Pu2C3-type yttrium sesquicarbide, structure optimized with r2SCAN by HSE06 + Boltzmann transport with a constant mean free path (remark: not checked against measurements) -> orbital contribution to the transverse MR ratio (3-axis avg., B·λ = 100 T·nm) 3.5 %, orbital contribution to the transverse MR ratio (3-axis avg., B·λ = 1000 T·nm) 130 %, longitudinal orbital magnetoresistance Δρ/ρ at Bℓ = 100 T nm, averaged over three axes 0.76 %, longitudinal orbital magnetoresistance Δρ/ρ at Bℓ = 1000 T nm, averaged over three axes 8.5 %
La4B4Cl5 (space group C2/m), r²SCAN geometry, b < c < a setting by LAK + Boltzmann transport with a constant mean free path (remark: not checked against measurements) -> orbital contribution to the transverse MR ratio (3-axis avg., B·λ = 100 T·nm) 1.6 %, orbital contribution to the transverse MR ratio (3-axis avg., B·λ = 1000 T·nm) 59 %, longitudinal orbital magnetoresistance Δρ/ρ at Bℓ = 100 T nm, averaged over three axes 1.2 %, longitudinal orbital magnetoresistance Δρ/ρ at Bℓ = 1000 T nm, averaged over three axes 23 %
La3Ru8B6 (space group Fmmm), structure optimized with r2SCAN, axes chosen so that c > b > a by r²SCAN + spin-orbit coupling + Boltzmann transport with a constant mean free path (remark: not checked against measurements) -> orbital contribution to the transverse MR ratio (3-axis avg., B·λ = 100 T·nm) 3.1 %, orbital contribution to the transverse MR ratio (3-axis avg., B·λ = 1000 T·nm) 63 %, longitudinal orbital magnetoresistance Δρ/ρ at Bℓ = 100 T nm, averaged over three axes 1.1 %, longitudinal orbital magnetoresistance Δρ/ρ at Bℓ = 1000 T nm, averaged over three axes 16 %
B2 TiRh (space group Pm-3m), structure optimized with r2SCAN by LAK + Boltzmann transport with a constant mean free path (remark: not checked against measurements; the lattice has imaginary phonons at 295 K in one or more functionals) -> orbital contribution to the transverse MR ratio (3-axis avg., B·λ = 100 T·nm) 0.89 %, orbital contribution to the transverse MR ratio (3-axis avg., B·λ = 1000 T·nm) 23 %, longitudinal orbital magnetoresistance Δρ/ρ at Bℓ = 100 T nm, averaged over three axes 0.35 %, longitudinal orbital magnetoresistance Δρ/ρ at Bℓ = 1000 T nm, averaged over three axes 9.0 %
C49 hafnium disilicide, structure optimized with r2SCAN, axes chosen so that b > a > c by HSE06 + Boltzmann transport with a constant mean free path (remark: not checked against measurements) -> orbital contribution to the transverse MR ratio (3-axis avg., B·λ = 100 T·nm) 2.0 %, orbital contribution to the transverse MR ratio (3-axis avg., B·λ = 1000 T·nm) 55 %, longitudinal orbital magnetoresistance Δρ/ρ at Bℓ = 100 T nm, averaged over three axes 1.2 %, longitudinal orbital magnetoresistance Δρ/ρ at Bℓ = 1000 T nm, averaged over three axes 30 %
B2 YMg, structure optimized with r2SCAN by LAK + Boltzmann transport with a constant mean free path (remark: not checked against measurements) -> orbital contribution to the transverse MR ratio (3-axis avg., B·λ = 100 T·nm) 0.82 %, orbital contribution to the transverse MR ratio (3-axis avg., B·λ = 1000 T·nm) 15 %, longitudinal orbital magnetoresistance Δρ/ρ at Bℓ = 100 T nm, averaged over three axes 0.39 %, longitudinal orbital magnetoresistance Δρ/ρ at Bℓ = 1000 T nm, averaged over three axes 6.3 %
TaSn2 (space group Fddd), structure optimized with r2SCAN, axes chosen so that c > b > a by r²SCAN + Boltzmann transport with a constant mean free path (remark: not checked against measurements) -> orbital contribution to the transverse MR ratio (3-axis avg., B·λ = 100 T·nm) 4.7 %, orbital contribution to the transverse MR ratio (3-axis avg., B·λ = 1000 T·nm) 93 %, longitudinal orbital magnetoresistance Δρ/ρ at Bℓ = 100 T nm, averaged over three axes 2.1 %, longitudinal orbital magnetoresistance Δρ/ρ at Bℓ = 1000 T nm, averaged over three axes 29 %
Sr2GeN2 (space group Cmce), r2SCAN structure, axes a < b < c by r²SCAN + Boltzmann transport with a constant mean free path (remark: not checked against measurements; its Fermi surface is small, so slight doping could change this greatly) -> orbital contribution to the transverse MR ratio (3-axis avg., B·λ = 100 T·nm) 11 %, orbital contribution to the transverse MR ratio (3-axis avg., B·λ = 1000 T·nm) 220 %, longitudinal orbital magnetoresistance Δρ/ρ at Bℓ = 100 T nm, averaged over three axes 6.0 %, longitudinal orbital magnetoresistance Δρ/ρ at Bℓ = 1000 T nm, averaged over three axes 41 %
Y3Tl5 (space group Cmcm), geometry optimized at the r²SCAN level, axis convention b < a < c by HSE06 + Boltzmann transport with a constant mean free path (remark: not checked against measurements) -> orbital contribution to the transverse MR ratio (3-axis avg., B·λ = 100 T·nm) 4.8 %, orbital contribution to the transverse MR ratio (3-axis avg., B·λ = 1000 T·nm) 79 %, longitudinal orbital magnetoresistance Δρ/ρ at Bℓ = 100 T nm, averaged over three axes 2.1 %, longitudinal orbital magnetoresistance Δρ/ρ at Bℓ = 1000 T nm, averaged over three axes 24 %
Sc2Ru12P7 (space group P-6), structure optimized with r2SCAN by r²SCAN + Boltzmann transport with a constant mean free path (remark: not checked against measurements) -> orbital contribution to the transverse MR ratio (3-axis avg., B·λ = 100 T·nm) 2.2 %, orbital contribution to the transverse MR ratio (3-axis avg., B·λ = 1000 T·nm) 61 %, longitudinal orbital magnetoresistance Δρ/ρ at Bℓ = 100 T nm, averaged over three axes 1.2 %, longitudinal orbital magnetoresistance Δρ/ρ at Bℓ = 1000 T nm, averaged over three axes 27 %
LaRh3Si2 (space group P6/mmm), structure optimized with r2SCAN by r²SCAN + Boltzmann transport with a constant mean free path (remark: not checked against measurements) -> orbital contribution to the transverse MR ratio (3-axis avg., B·λ = 100 T·nm) 1.5 %, orbital contribution to the transverse MR ratio (3-axis avg., B·λ = 1000 T·nm) 27 %, longitudinal orbital magnetoresistance Δρ/ρ at Bℓ = 100 T nm, averaged over three axes 0.68 %, longitudinal orbital magnetoresistance Δρ/ρ at Bℓ = 1000 T nm, averaged over three axes 12 %
SrCu2Ga (space group R-3m), r2SCAN structure by LAK + Boltzmann transport with a constant mean free path (remark: not checked against measurements) -> orbital contribution to the transverse MR ratio (3-axis avg., B·λ = 100 T·nm) 1.3 %, orbital contribution to the transverse MR ratio (3-axis avg., B·λ = 1000 T·nm) 34 %, longitudinal orbital magnetoresistance Δρ/ρ at Bℓ = 100 T nm, averaged over three axes 0.93 %, longitudinal orbital magnetoresistance Δρ/ρ at Bℓ = 1000 T nm, averaged over three axes 17 %
SrHg (space group Pm-3m), r2SCAN structure by r²SCAN + Boltzmann transport with a constant mean free path (remark: not checked against measurements) -> orbital contribution to the transverse MR ratio (3-axis avg., B·λ = 100 T·nm) 1.3 %, orbital contribution to the transverse MR ratio (3-axis avg., B·λ = 1000 T·nm) 31 %, longitudinal orbital magnetoresistance Δρ/ρ at Bℓ = 100 T nm, averaged over three axes 0.40 %, longitudinal orbital magnetoresistance Δρ/ρ at Bℓ = 1000 T nm, averaged over three axes 8.3 %
anti-NiAs-type niobium mononitride, structure optimized with r2SCAN by LAK + Boltzmann transport with a constant mean free path (remark: not checked against measurements) -> orbital contribution to the transverse MR ratio (3-axis avg., B·λ = 100 T·nm) 0.34 %, orbital contribution to the transverse MR ratio (3-axis avg., B·λ = 1000 T·nm) 23 %, longitudinal orbital magnetoresistance Δρ/ρ at Bℓ = 100 T nm, averaged over three axes 0.014 %, longitudinal orbital magnetoresistance Δρ/ρ at Bℓ = 1000 T nm, averaged over three axes 0.60 %
Y5Si3H (space group P6_3/mcm), structure optimized with r2SCAN by r²SCAN + Boltzmann transport with a constant mean free path (remark: not checked against measurements; a lower, magnetic state may exist) -> orbital contribution to the transverse MR ratio (3-axis avg., B·λ = 100 T·nm) 2.4 %, orbital contribution to the transverse MR ratio (3-axis avg., B·λ = 1000 T·nm) 67 %, longitudinal orbital magnetoresistance Δρ/ρ at Bℓ = 100 T nm, averaged over three axes 0.63 %, longitudinal orbital magnetoresistance Δρ/ρ at Bℓ = 1000 T nm, averaged over three axes 15 %
LaPd5 (space group P6/mmm), structure optimized with r2SCAN by HSE06 + Boltzmann transport with a constant mean free path (remark: not checked against measurements) -> orbital contribution to the transverse MR ratio (3-axis avg., B·λ = 100 T·nm) 2.5 %, orbital contribution to the transverse MR ratio (3-axis avg., B·λ = 1000 T·nm) 49 %, longitudinal orbital magnetoresistance Δρ/ρ at Bℓ = 100 T nm, averaged over three axes 1.5 %, longitudinal orbital magnetoresistance Δρ/ρ at Bℓ = 1000 T nm, averaged over three axes 22 %
Ba5Al5Sn (space group P-6m2), structure optimized with r2SCAN by PBEsol + Boltzmann transport with a constant mean free path (remark: not checked against measurements) -> orbital contribution to the transverse MR ratio (3-axis avg., B·λ = 100 T·nm) 1.8 %, orbital contribution to the transverse MR ratio (3-axis avg., B·λ = 1000 T·nm) 38 %, longitudinal orbital magnetoresistance Δρ/ρ at Bℓ = 100 T nm, averaged over three axes 0.58 %, longitudinal orbital magnetoresistance Δρ/ρ at Bℓ = 1000 T nm, averaged over three axes 10 %
BaPdGe3 (space group I4mm), structure optimized with r2SCAN by HSE06 + Boltzmann transport with a constant mean free path (remark: not checked against measurements) -> orbital contribution to the transverse MR ratio (3-axis avg., B·λ = 100 T·nm) 1.5 %, orbital contribution to the transverse MR ratio (3-axis avg., B·λ = 1000 T·nm) 43 %, longitudinal orbital magnetoresistance Δρ/ρ at Bℓ = 100 T nm, averaged over three axes 0.73 %, longitudinal orbital magnetoresistance Δρ/ρ at Bℓ = 1000 T nm, averaged over three axes 15 %
La2Pd2Pb (space group P4/mbm), structure optimized with r2SCAN by HSE06 + Boltzmann transport with a constant mean free path (remark: not checked against measurements) -> orbital contribution to the transverse MR ratio (3-axis avg., B·λ = 100 T·nm) 1.8 %, orbital contribution to the transverse MR ratio (3-axis avg., B·λ = 1000 T·nm) 47 %, longitudinal orbital magnetoresistance Δρ/ρ at Bℓ = 100 T nm, averaged over three axes 0.77 %, longitudinal orbital magnetoresistance Δρ/ρ at Bℓ = 1000 T nm, averaged over three axes 9.0 %
LuNi2Si2 (space group I4/mmm), r2SCAN structure by LAK + Boltzmann transport with a constant mean free path (remark: not checked against measurements) -> orbital contribution to the transverse MR ratio (3-axis avg., B·λ = 100 T·nm) 0.89 %, orbital contribution to the transverse MR ratio (3-axis avg., B·λ = 1000 T·nm) 24 %, longitudinal orbital magnetoresistance Δρ/ρ at Bℓ = 100 T nm, averaged over three axes 0.49 %, longitudinal orbital magnetoresistance Δρ/ρ at Bℓ = 1000 T nm, averaged over three axes 13 %
BaAl2Ge2 (space group I4/mmm), structure optimized with r2SCAN by PBEsol + Boltzmann transport with a constant mean free path (remark: not checked against measurements) -> orbital contribution to the transverse MR ratio (3-axis avg., B·λ = 100 T·nm) 3.1 %, orbital contribution to the transverse MR ratio (3-axis avg., B·λ = 1000 T·nm) 88 %, longitudinal orbital magnetoresistance Δρ/ρ at Bℓ = 100 T nm, averaged over three axes 0.74 %, longitudinal orbital magnetoresistance Δρ/ρ at Bℓ = 1000 T nm, averaged over three axes 10 %
CaNiGeH (space group P4/nmm), structure optimized with r2SCAN by r²SCAN + spin-orbit coupling + Boltzmann transport with a constant mean free path (remark: not checked against measurements) -> orbital contribution to the transverse MR ratio (3-axis avg., B·λ = 100 T·nm) 1.1 %, orbital contribution to the transverse MR ratio (3-axis avg., B·λ = 1000 T·nm) 47 %, longitudinal orbital magnetoresistance Δρ/ρ at Bℓ = 100 T nm, averaged over three axes 0.090 %, longitudinal orbital magnetoresistance Δρ/ρ at Bℓ = 1000 T nm, averaged over three axes 1.8 %
KNb4O6 (space group P4/mmm), structure optimized with r2SCAN by LAK + Boltzmann transport with a constant mean free path (remark: not checked against measurements) -> orbital contribution to the transverse MR ratio (3-axis avg., B·λ = 100 T·nm) 0.55 %, orbital contribution to the transverse MR ratio (3-axis avg., B·λ = 1000 T·nm) 20 %, longitudinal orbital magnetoresistance Δρ/ρ at Bℓ = 100 T nm, averaged over three axes 0.12 %, longitudinal orbital magnetoresistance Δρ/ρ at Bℓ = 1000 T nm, averaged over three axes 4.1 %
Sr3Au2 (space group R-3), r2SCAN structure by HSE06 + Boltzmann transport with a constant mean free path (remark: not checked against measurements) -> orbital contribution to the transverse MR ratio (3-axis avg., B·λ = 100 T·nm) 6.0 %, orbital contribution to the transverse MR ratio (3-axis avg., B·λ = 1000 T·nm) 110 %, longitudinal orbital magnetoresistance Δρ/ρ at Bℓ = 100 T nm, averaged over three axes 3.5 %, longitudinal orbital magnetoresistance Δρ/ρ at Bℓ = 1000 T nm, averaged over three axes 46 %
Ba5Pb3 (space group I4/mcm), structure optimized with r2SCAN by LAK + Boltzmann transport with a constant mean free path (remark: not checked against measurements; the structure isn't fully relaxed) -> orbital contribution to the transverse MR ratio (3-axis avg., B·λ = 100 T·nm) 1.6 %, orbital contribution to the transverse MR ratio (3-axis avg., B·λ = 1000 T·nm) 83 %, longitudinal orbital magnetoresistance Δρ/ρ at Bℓ = 100 T nm, averaged over three axes 0.19 %, longitudinal orbital magnetoresistance Δρ/ρ at Bℓ = 1000 T nm, averaged over three axes 2.9 %
KAu4In2 (space group I4/mcm), structure optimized with r2SCAN by LAK + Boltzmann transport with a constant mean free path (remark: not checked against measurements) -> orbital contribution to the transverse MR ratio (3-axis avg., B·λ = 100 T·nm) 8.1 %, orbital contribution to the transverse MR ratio (3-axis avg., B·λ = 1000 T·nm) 130 %, longitudinal orbital magnetoresistance Δρ/ρ at Bℓ = 100 T nm, averaged over three axes 5.0 %, longitudinal orbital magnetoresistance Δρ/ρ at Bℓ = 1000 T nm, averaged over three axes 53 %
NaIrO3 (space group Cmcm), r2SCAN structure, axes a < c < b by HSE06 + Boltzmann transport with a constant mean free path (remark: not checked against measurements) -> orbital contribution to the transverse MR ratio (3-axis avg., B·λ = 100 T·nm) 1.3 %, orbital contribution to the transverse MR ratio (3-axis avg., B·λ = 1000 T·nm) 28 %, longitudinal orbital magnetoresistance Δρ/ρ at Bℓ = 100 T nm, averaged over three axes 0.50 %, longitudinal orbital magnetoresistance Δρ/ρ at Bℓ = 1000 T nm, averaged over three axes 13 %
HfAu (space group P4/nmm), structure optimized with r2SCAN by r²SCAN + spin-orbit coupling + Boltzmann transport with a constant mean free path (remark: not checked against measurements) -> orbital contribution to the transverse MR ratio (3-axis avg., B·λ = 100 T·nm) 0.64 %, orbital contribution to the transverse MR ratio (3-axis avg., B·λ = 1000 T·nm) 23 %, longitudinal orbital magnetoresistance Δρ/ρ at Bℓ = 100 T nm, averaged over three axes 0.20 %, longitudinal orbital magnetoresistance Δρ/ρ at Bℓ = 1000 T nm, averaged over three axes 5.6 %
γ-titanium aluminide (space group P4/mmm), structure optimized with r2SCAN by LAK + Boltzmann transport with a constant mean free path (remark: not checked against measurements) -> orbital contribution to the transverse MR ratio (3-axis avg., B·λ = 100 T·nm) 0.63 %, orbital contribution to the transverse MR ratio (3-axis avg., B·λ = 1000 T·nm) 19 %, longitudinal orbital magnetoresistance Δρ/ρ at Bℓ = 100 T nm, averaged over three axes 0.36 %, longitudinal orbital magnetoresistance Δρ/ρ at Bℓ = 1000 T nm, averaged over three axes 11 %
Li2PtGa (space group F-43m), structure optimized with r2SCAN by LAK + Boltzmann transport with a constant mean free path (remark: not checked against measurements) -> orbital contribution to the transverse MR ratio (3-axis avg., B·λ = 100 T·nm) 0.36 %, orbital contribution to the transverse MR ratio (3-axis avg., B·λ = 1000 T·nm) 16 %, longitudinal orbital magnetoresistance Δρ/ρ at Bℓ = 100 T nm, averaged over three axes 0.20 %, longitudinal orbital magnetoresistance Δρ/ρ at Bℓ = 1000 T nm, averaged over three axes 7.1 %
SrAl2Si2 (space group P-3m1), structure optimized with r2SCAN by HSE06 + Boltzmann transport with a constant mean free path (remark: not checked against measurements; its Fermi surface is small, so slight doping could change this greatly) -> orbital contribution to the transverse MR ratio (3-axis avg., B·λ = 100 T·nm) 6.2 %, orbital contribution to the transverse MR ratio (3-axis avg., B·λ = 1000 T·nm) 260 %, longitudinal orbital magnetoresistance Δρ/ρ at Bℓ = 100 T nm, averaged over three axes 1.8 %, longitudinal orbital magnetoresistance Δρ/ρ at Bℓ = 1000 T nm, averaged over three axes 19 %
Cu3Au-type TiIr3, structure optimized with r2SCAN by r²SCAN + Boltzmann transport with a constant mean free path (remark: not checked against measurements) -> orbital contribution to the transverse MR ratio (3-axis avg., B·λ = 100 T·nm) 1.1 %, orbital contribution to the transverse MR ratio (3-axis avg., B·λ = 1000 T·nm) 33 %, longitudinal orbital magnetoresistance Δρ/ρ at Bℓ = 100 T nm, averaged over three axes 0.41 %, longitudinal orbital magnetoresistance Δρ/ρ at Bℓ = 1000 T nm, averaged over three axes 7.1 %